Simulation summary

With r2SCAN meta-GGA, we obtain for oxygen vacancy in amorphous mixed In–Ga oxide, metal ratio In:Ga = 1:2 (sample #4, 180 atoms) (remark: a learned potential made the glass; not checked against measurements; the RPA puts such levels lower in energy) a depth of the thermodynamic transition level ε(+2/0) below the CBM, using the most stable site for each charge of -0.46 eV. With HISS, we obtain for oxygen vacancy in amorphous mixed In–Sb oxide, metal ratio In:Sb = 5:1 (averaged over sites) (remark: a learned potential made the glass; not checked against measurements; some of its traps are shallow in r2SCAN, and may ionise in a larger cell; leaves out sites that trap nothing; at some sites another trap is over 1 eV lower) a charge-state transition level (2+/0) under the CBM of -0.07 eV, a thermodynamic transition level ε(+2/0) measured downwards from the CBM, after any downhill hop in each charge state of -0.28 eV and an E_CBM − E(+2/0) with both charge states at the same site of 0.09 eV. Calculations on interstitial H in amorphous In-Si oxide (In:Si = 14:1) (152-atom sample no. 3) with HISS (remark: a learned potential made the glass; not checked against measurements) yield a charge transition level ε(+1/-1) below the CBM using the lowest-energy site of each charge state (-1 state restricted to the hydride) of -0.71 eV and a depth of the thermodynamic transition level ε(+1/-1) below the CBM, using the most stable site for each charge of -0.66 eV. Calculations on substitutional F at the O site in a-InGaZnO with In:Ga:Zn = 2:3:1 (oxygen position formerly bound to two gallium atoms at 1.88 and 2.02 Å, zinc at 2.12 Å and indium at 2.22 Å) with DD-PBE0 (remark: a learned potential made the glass; not checked against measurements; one site in one model; one of its charges may have a lower form; includes a lasting rearrangement of the glass) yield a charge-state transition level (+/−) under the CBM of -0.65 eV. Calculations on interstitial oxygen in amorphous gallium zinc oxide (Ga:Zn = 1:1) (at a site where it rests at charge 0 as a peroxide ion, with O bonded to Zn at 1.96 Å, Zn at 2.07 Å, and O bonded to Zn at 2.03 Å, Zn at 2.16 Å, Zn at 2.19 Å, Zn at 2.42 Å) with HISS (remark: a learned potential made the glass; not checked against measurements, and a related check on crystals missed; a single hole may be bound too weakly; one site in one model; may include the glass's own relaxation; a lower form of another sort isn't counted) yield a charge-state transition level (0/−) under the CBM of 1.28 eV, a charge-state transition level (−/2−) under the CBM of 2.50 eV, a charge-state transition level (0/−) referenced to the VBM of 2.40 eV and a charge-state transition level (−/2−) referenced to the VBM of 1.18 eV. With DD-PBE0, we obtain for H_i defect in amorphous In-Ga-Zn oxide, cation ratio In:Ga:Zn = 1:3:2 (averaged over sites) (remark: a learned potential made the glass; not checked against measurements) a depth of the (+1/-1) level below the conduction band edge with only the hydride included in charge state -1 of -0.14 eV. With rev-vdW-DF2, we obtain for isolated Zr adatom on an unsupported hBN monolayer (remark: the electrons may not be bound; the conduction band edge is a weakly bound state; such values missed their lab check) a charge-state transition level (0/−) under the CBM of 0.16 eV. Calculations on substitutional F on the O site in amorphous In-Zn-O (In:Zn = 1:3) (O site originally coordinated by three Zn at 1.95, 1.99 and 2.04 Å and one In at 2.08 Å) with HSE06 (relaxed in HSE06) (remark: a learned potential made the glass; not checked against measurements; one site in one model; one of its charges may have a lower form; may include the glass's own relaxation; the ion has left its site, so it's more like an interstitial near a neutral vacancy; includes a lasting rearrangement of the glass) yield a charge-state transition level (+/−) under the CBM of -0.95 eV. With HSE06 (relaxed in HSE06), we obtain for O_i defect in amorphous In-Ga-Zn oxide, cation ratio In:Ga:Zn = 2:1:2 (site whose relaxed q = 0 state is a peroxy group, bonds in Å: first O to Ga 1.88 and In 2.24, second O to In 2.19 and 2.24) (remark: a learned potential made the glass; not checked against measurements, and a related check on crystals missed; one site in one model; includes a lasting rearrangement of the glass; a lower form of another sort isn't counted) a charge-state transition level (0/−) under the CBM of 0.36 eV, a charge-state transition level (−/2−) under the CBM of 1.34 eV, a charge-state transition level (0/−) referenced to the VBM of 1.94 eV and a charge-state transition level (−/2−) referenced to the VBM of 0.96 eV. Calculations on interstitial oxygen in amorphous indium gallium oxide (In:Ga = 1:5) (site in which it sits as a peroxide ion with charge 0, the two O atoms having Ga neighbours at 1.87, 2.12 Å and at 1.89 Å respectively) with r2SCAN meta-GGA (remark: a learned potential made the glass; not checked against measurements, and a related check on crystals missed; the RPA puts such levels lower in energy; one site in one model; includes a lasting rearrangement of the glass) yield a charge-state transition level (0/2−) under the CBM of 1.38 eV. With HISS, we obtain for a single F-for-O substitution in a low-density model of amorphous InGaZnO₄ at 4.75 g/cm³ (O site coordinated by one Ga (1.88 Å), two In (2.10, 2.22 Å) and one Zn (2.47 Å) in the pristine host) (remark: a learned potential made the glass; not checked against measurements; one site in one model; may include the glass's own relaxation; includes a lasting rearrangement of the glass; a lower form of another sort isn't counted) a charge-state transition level (+/−) under the CBM of 0.29 eV. With DD-RSH-CAM, we obtain for the Al_{Li} defect in ferroelectric lithium metaniobate [R3c, no. 161] a charge-state transition level (2+/+) under the CBM of 1.02 eV. With HSE06 hybrid DFT, we obtain for the Sn_{S} defect in 2H-molybdenum(IV) sulfide a charge-state transition level (0/−) under the CBM of 0.73 eV and a charge-state transition level (−/2−) under the CBM of 0.33 eV. Calculations on H_i defect in amorphous In-Al-Zn oxide, cation ratio In:Al:Zn = 3:1:2 (sample #1, 154 atoms) with DD-PBE0 (remark: a learned potential made the glass; not checked against measurements) yield a charge transition level ε(+1/-1) below the CBM using the lowest-energy site of each charge state (-1 state restricted to the hydride) of -0.48 eV and a depth of the thermodynamic transition level ε(+1/-1) below the CBM, using the most stable site for each charge of -0.15 eV. Calculations on H_i defect in amorphous In-Hf-Zn oxide, cation ratio In:Hf:Zn = 3:1:2 (averaged over sites) with r2SCAN meta-GGA (remark: a learned potential made the glass; not checked against measurements; the RPA puts such levels lower in energy) yield a depth of the (+1/-1) level below the conduction band edge with only the hydride included in charge state -1 of -0.75 eV. With HSE06 hybrid DFT, we obtain for interstitial hydrogen in amorphous indium niobium oxide (In:Nb = 5:1) (averaged over sites) (remark: a learned potential made the glass; not checked against measurements; the RPA puts such levels lower in energy; single trapped electrons weren't searched, and may be lower in hybrids) a depth of the (+1/-1) level below the conduction band edge with only the hydride included in charge state -1 of -0.80 eV.